DFT results

Task: estimate the r²SCAN molecular dynamics result for a primary knock-on fluorine atom in AlF3 (aluminum trifluoride) (α-AlF3 structure, struck atom bonded to 2 Al, 176-atom cell, T = 0 K, recoil about 3° from the reverse of one bond vector, 29° off the nearest bond vector, 57° to the c axis, passing 0.8 Å from the F atom 5.0 Å ahead, one 39.1 eV recoil run).
Answer: ΔE_pot at 2.82 fs (relative to the pristine crystal) 4.61 eV, ΔE_pot at 3.97 fs (relative to the pristine crystal) 10.01 eV, ΔE_pot at 6.44 fs (relative to the pristine crystal) 14.69 eV, ΔE_pot at 9.54 fs (relative to the pristine crystal) 12.66 eV, ΔE_pot at 14.05 fs (relative to the pristine crystal) 14.14 eV and ΔE_pot at 20.32 fs (relative to the pristine crystal) 18.53 eV

Q: What does r²SCAN molecular dynamics give for a primary knock-on tellurium atom in Sb2Te3 (antimony tritelluride) (tetradymite structure, primary knock-on atom coordinated by 3 Sb, 140-atom simulation cell at 0 K with the r2SCAN+rVV10 lattice, recoil roughly parallel to one bond, toward the neighbour (about 3° off), 3° from the nearest bond direction, 53° from [0001], straight-line path passing 0.2 Å from the Sb atom 3.0 Å ahead, single 35.7 eV recoil event)?
A: The ΔE_pot at 882.19 fs (relative to the pristine crystal) is 11.75 eV and the ΔE_pot at 1324.69 fs (relative to the pristine crystal) is 9.62 eV.

Q: What does HSE06 on r²SCAN geometries give for a primary knock-on gallium atom in GaN (gallium(III) nitride) (space group P63mc) (wurtzite, coordinated by 4 N, 192-atom supercell at 0 K, recoil direction about 3° from [10-10] and 59° from the direction to a bonded neighbor, impact parameter 0.6 Å with the N atom 3.7 Å ahead, single trajectory at a recoil energy of 51.4 eV) (remark: not checked against measurements)?
A: The excess potential energy ΔE_pot over the pristine lattice at the trajectory's highest-energy snapshot is 39.21 eV.

Task: estimate the PBEsol on r²SCAN geometries result for a primary knock-on boron atom in BN (boron nitride) (space group F-43m) (PKA coordinated by 4 N, 184-atom supercell, 0 K, recoil direction [-1 -0.72 0.65], 11° from the direction to a bonded neighbor, impact parameter 0.3 Å with the N atom 1.5 Å ahead, single trajectory, PKA energy 35.7 eV) (remark: not checked against measurements).
Answer: excess potential energy ΔE_pot over the pristine lattice at the trajectory's highest-energy snapshot 25.70 eV

Q: What does r2SCAN give for a recoiling Ga atom in InGaAs2 (CuAu-ordered zinc blende structure, bonded to 4 As, 144-atom cell at 0 K, kicked along [-0.61 -1 0.69], 12° from pointing at a bonded neighbour, on a line that passes 0.5 Å from the As atom 2.4 Å ahead, one trajectory after a recoil of 15.7 eV) (remark: not checked against measurements)?
A: The excess potential energy ΔE_pot over the pristine lattice at the trajectory's highest-energy snapshot is 12.78 eV.

Task: estimate the r²SCAN molecular dynamics result for a recoiling Sb atom in GaSb (space group F-43m) (bonded to 4 Ga, 144-atom cell at 0 K, kicked about 3° off [-1-1-1], 3° from pointing at a bonded neighbour, on a line that passes 0.1 Å from the Ga atom 2.6 Å ahead, one trajectory after a recoil of 8.29 eV).
Answer: ΔE_pot at 78.62 fs (relative to the pristine crystal) 3.24 eV, ΔE_pot at 116.84 fs (relative to the pristine crystal) 5.49 eV, ΔE_pot at 172.91 fs (relative to the pristine crystal) 6.15 eV, ΔE_pot at 255.41 fs (relative to the pristine crystal) 5.96 eV, ΔE_pot at 382.91 fs (relative to the pristine crystal) 5.81 eV and ΔE_pot at 577.91 fs (relative to the pristine crystal) 5.61 eV